{"compound": "Si", "system": "V_Si-V_Si pair, charge -1, spin 1/2, about Cs symmetry, nucleus: Si with 4 Si at 2.35 to 2.37 Å, 8.86 Å from the atom with the most spin, mean of 2 alike", "method": "PBEsol on HSE06 geometries", "remark": "the ground state is unsure; may not be the lowest state of this charge; another electronic state than HSE06's; may be spin-contaminated; not the lowest state that a search found; the isotropic part lacks core polarization", "²⁹Si Fermi contact term [MHz]": 0.97, "anisotropic HF interaction constant b for ²⁹Si (defined by A∥ = a + 2b) [MHz]": 0.13}
{"compound": "β-Si3N4", "system": "V_N-Al_Si pair, charge -1, spin 1/2, on the N site with 3 Si at a mean 1.73 Å, about Cs symmetry, nucleus: Si with 3 N at 1.76 to 1.78 Å, with the most spin", "method": "HSE06", "remark": "the isotropic part lacks core polarization", "²⁹Si Fermi contact term [MHz]": -731, "anisotropic HF interaction constant b for ²⁹Si (defined by A∥ = a + 2b) [MHz]": -34.4}
{"compound": "hafnon (HfSiO4)", "system": "V_Hf, charge -1, spin 1/2, about C1 symmetry, nucleus: Si with 4 O at 1.63 Å, 3.45 Å from the atom with the most spin", "method": "HSE06", "remark": "this charge is never the stable one; the isotropic part lacks core polarization", "²⁹Si Fermi contact term [MHz]": 1.08, "anisotropic HF interaction constant b for ²⁹Si (defined by A∥ = a + 2b) [MHz]": -0.38}
{"compound": "sinoite (Si2N2O)", "system": "H_i-C_N pair, charge -1, spin 1/2, about C1 symmetry, nucleus: Si with 1 O at 1.64 Å, 2 N at 1.73 to 1.74 Å and 1 C at 1.77 Å, 2.21 Å from the atom with the most spin", "method": "PBEsol on HSE06 geometries", "remark": "this charge is never the stable one; the isotropic part lacks core polarization", "²⁹Si Fermi contact term [MHz]": -10.7, "anisotropic HF interaction constant b for ²⁹Si (defined by A∥ = a + 2b) [MHz]": -2.09}
{"compound": "4H-SiC", "space_group": "P63mc, #186", "system": "V_Si, 4H polytype, charge -1, spin 3/2, on the hexagonal site of Si, about C3v symmetry, nucleus: Si with 4 C at 1.88 to 1.89 Å, 4.74 Å from the atom with the most spin, mean of 3 alike", "method": "PBEsol on HSE06 geometries", "remark": "the isotropic part lacks core polarization", "²⁹Si Fermi contact term [MHz]": 0.54, "anisotropic HF interaction constant b for ²⁹Si (defined by A∥ = a + 2b) [MHz]": -0.06}
{"compound": "alpha-quartz SiO2", "system": "Mg_Si-B_Si pair, charge 0, spin 1/2, about C1 symmetry, nucleus: Si with 4 O at 1.59 to 1.72 Å, 2.43 Å from the atom with the most spin", "method": "HSE06", "remark": "the isotropic part lacks core polarization", "²⁹Si Fermi contact term [MHz]": 12.2, "anisotropic HF interaction constant b for ²⁹Si (defined by A∥ = a + 2b) [MHz]": -0.65}
{"compound": "zinc-blende Si0.5Ge0.5", "space_group": "F-43m, #216", "system": "Cu_i, an ordered alloy, charge 0, spin 1/2, about Td symmetry, nucleus: Si with 4 Ge at 2.40 Å, 7.21 Å from the atom with the most spin, mean of 4 alike", "method": "HSE06", "remark": "probably depends on the cell's size; rough, as it's sensitive to the k-mesh; the isotropic part lacks core polarization", "²⁹Si Fermi contact term [MHz]": -9.23, "anisotropic HF interaction constant b for ²⁹Si (defined by A∥ = a + 2b) [MHz]": -0.07}